Computed values

HSE06-D3(BJ)//r2SCAN+rVV10 gives the etch step (*Ge)2(*GeH)Ge• + CH3F(g) → (*Ge)2(*GeH)GeF + CH3(g) (the dangling bond taking F from CH3F) on H/Ge(100)-(2×1) with H-Ge-Ge-H dimers (1.28 nm² slab model) (remark: this method missed its lab check on barriers; semilocal DFT tends to lower or remove radicals' barriers) an intrinsic activation barrier (referenced to the adsorbed reactants) of 1.26 eV, a TS energy relative to isolated reactants of 1.06 eV, a backward activation energy E_a,b (adsorbed products as reference) of 1.13 eV and an overall energy barrier (largest increase from any state to a subsequent one, including desorption) of 1.26 eV.

r2SCAN+rVV10 predicts that the reaction O-H* + MgCp2 → O-Mg(C5H5)* + CpH (first ligand exchange) on hydroxylated bixbyite In2O3(111) surface with a bridging OH density of 3.4 nm⁻² (lateral cell area of 1.78 nm²) (remark: this method missed its lab check on barriers; a higher saddle may lie on the way; a lower path may exist) has a transition-state energy relative to the adsorbed state of 1.45 eV, an E_TS relative to separated reactants of -0.26 eV, an energy barrier of the reverse surface reaction, from adsorbed products of 1.34 eV and an overall energy barrier including desorption (largest rise from any state to a later one) of 1.45 eV.

HSE06-D3(BJ)//r2SCAN+rVV10 with a ωB97M-V cluster correction predicts that the etch step (*N)2(*NH)SiF + HF(g) + NH3(g) → (*N)(*NH)SiF2 + *NH + NH3(g) (HF breaking the Si-N back bond (to *N), with NH3 as the proton's relay) on β-Si3N4(0001) with 6.0 × 10¹⁴ OH/cm² and 6.0 × 10¹⁴ NH/cm² (1.50 nm² slab model) (remark: r2SCAN+rVV10 missed its lab check on barriers; a proton is already shared or passed in the adsorbed state; the surface is metastable, as it has a lower form) has an intrinsic activation barrier (referenced to the adsorbed reactants) of 1.13 eV.

RPBE//r2SCAN+rVV10 predicts that the etch step (*O)3SiF + HF(g) + NH3(g) → (*O)2SiF2 + *OH + NH3(g) (HF breaking the Si-O back bond, with NH3 as the proton's relay) on a-SiO2 (1.4 free OH nm⁻²) (1.45 nm² slab cell, reaction at the Si with starting bonds of 1.58 Å to F and 1.62, 1.64 and 1.66 Å to O, of which the 1.66 Å one is cleaved) (remark: r2SCAN+rVV10 missed its lab check on barriers; a barrierless path may exist; a higher saddle may lie on the way; one patch of a glass that a learned potential made; one site of one small amorphous model; the saddle covers only a later part of the step; the surface is metastable, as it has a lower form) has an intrinsic activation barrier (referenced to the adsorbed reactants) of 0.09 eV and a TS energy relative to isolated reactants of -0.45 eV.

RPBE//r2SCAN+rVV10 gives the reaction TiCl3* → TiCl2* + Cl* (further dissociation; following TiCl4 → TiCl3* + Cl*; the grafted Ti is bonded to one N of the surface) on bare TiN film surface, (100) orientation (lateral cell area of 1.16 nm²) (remark: not checked against measurements) an activation energy barrier (E_a) of 1.09 eV and a barrier for the reverse reaction of 0.22 eV.

r2SCAN+rVV10 predicts that the reaction TiCl3* → TiCl2* + Cl* (further dissociation; following TiCl4 → TiCl3* + Cl*; the grafted Ti is bonded to three Al of the surface) on clean Al(111) (lateral cell area of 1.10 nm²) (remark: not checked against measurements; a lower path may exist) has an activation barrier from the start of the path of 0.52 eV and a barrier for the reverse reaction of 0.02 eV.

HSE06-D3(BJ)//r2SCAN+rVV10 predicts that the ligand transfer F* + Al(CH3)3 → CH3* + AlF(CH3)2, which hands CH3 to a top Hf atom (originally bonded to 5 F and 3 O; already with 2 CH3 in place of as many F) on fluorinated (-111) surface of monoclinic HfO2 with 18.3 F atoms per nm² (A = 1.31 nm² per surface cell) (remark: r2SCAN+rVV10 missed its lab check on barriers; a higher saddle may lie on the way; a surface atom is also pulled from its site; the barrier may be largely the molecule's release from another site; the saddle covers only part of the step; the starting surface has a lower form; the surface is metastable, as it has a lower form) has a ΔE‡ relative to the adsorbed state of 0.73 eV, a transition state energy with respect to the separated reactants of -0.18 eV, a transition-state energy relative to the adsorbed products of 1.24 eV and an overall barrier including desorption (largest rise from any state to a later one) of 2.19 eV.

HSE06-D3(BJ)//r2SCAN+rVV10 predicts that the reaction O-H* + SiH3(NiPr2) → O-SiH3* + HNiPr2 (first ligand exchange) on Si(111), with one OH on each top Si atom (lateral cell size 1.15 nm²) (remark: r2SCAN+rVV10 missed its lab check on barriers) has a transition-state energy above the adsorbed reactants of 0.39 eV, a TS energy relative to isolated reactants of -0.17 eV, a reverse energy barrier from the product state before desorption of 0.96 eV and an overall energy barrier including desorption (largest rise from any state to a subsequent one) of 0.39 eV.

r2SCAN+rVV10 gives the ligand transfer F* + SiCl2(CH3)2 → Cl* + SiFCl(CH3)2, which hands Cl to a top Ca atom (originally bonded to 7 F) on CaF2(111) surface (A = 1.52 nm² per surface cell) (remark: this method missed its lab check on barriers; a lower path may exist) a ΔE‡ relative to the adsorbed state of 0.46 eV, a transition state energy with respect to the separated reactants of -0.02 eV, a transition-state energy relative to the adsorbed products of 1.20 eV and an overall barrier including desorption (largest rise from any state to a later one) of 0.56 eV.

r2SCAN+rVV10 gives the reaction N-H* + WF6 → N-WF5* + HF (first ligand exchange) on GaN(10-10) passivated with one NH2 group per top-layer Ga and one H atom per top-layer N (lateral cell size 0.99 nm²) (remark: this method missed its lab check on barriers; other bonds change too) a transition-state energy above the adsorbed reactants of 0.97 eV, a TS energy relative to isolated reactants of -0.64 eV and a reverse energy barrier from the product state before desorption of 1.10 eV.

RPBE//r2SCAN+rVV10 predicts that the reaction O-H* + O-AlMeCl* → (O)2AlCl* + CH4 (later ligand exchange; following O-H* + AlMe2Cl → O-AlMeCl* + CH4; the grafted Al is bonded to one O and two OH of the surface) on amorphous Ta2O5 with 4.7 OH per nm² (1.27 nm² cell) (remark: r2SCAN+rVV10 missed its lab check on barriers; one patch of a glass that a learned potential made) has an activation energy barrier (E_a) of 0.96 eV and an energy barrier of the reverse surface reaction, from adsorbed products of 1.49 eV.

HSE06-D3(BJ)//r2SCAN+rVV10 predicts that the etch step H(g) → H (on the site's neighbour Ge), with the surface's Si-Ge parted (the first reaction of H• near the Si-Ge back bond of (*Ge)2SiCl2; once the site has reacted with 1 Cl2) on Si0.5Ge0.5(100)(2×1) with two Cl per dimer (one on each atom) (near the site: one Ge that starts bonded to Si at 2.37, Si at 2.39, Si at 2.42 and Ge at 2.47 Å, 1.22 nm² cell) (remark: this method missed its lab check on barriers; another bond may react more easily; includes the strain of a crowded layer; one random arrangement of the alloy; semilocal DFT tends to lower or remove radicals' barriers; the saddle may be that of another motion) has an intrinsic activation barrier (referenced to the adsorbed reactants) of 0.08 eV, a TS energy relative to isolated reactants of 0.05 eV, a reverse activation barrier of 1.08 eV and a ΔE‡_overall (maximum of E_j − E_i with state j after state i) of 0.08 eV.